1. cubic diamond (carbon), Na_C, spin state with total moment 2 μB for defect charge +1 and 3 μB for defect charge 0, metastable form of the defect at charge +1: HISS (remark: may be a broken-symmetry spin state; this method missed its lab check) transition level above valence band (+1/0) 2.00 eV, transition level below conduction band (+1/0) 4.02 eV
2. ordered AlSb₀.₇₅As₀.₂₅ (space group P4̄3m, #215), Znᵢ, atomically ordered alloy: DD-RSH-CAM (remark: a lower state may be missing; spin-orbit coupling matters here, and is left out; this method missed its lab check) transition level above valence band (+1/0) 0.81 eV, transition level below conduction band (+1/0) 0.66 eV